Compound  Space group  Functional  Remark  CBM effective mass [mₑ]
GaAl2N3  I-4m2  PBE  doubtful  0.26
NaLi3Br4  Pm-3m  PBE+D3(BJ)  -  0.33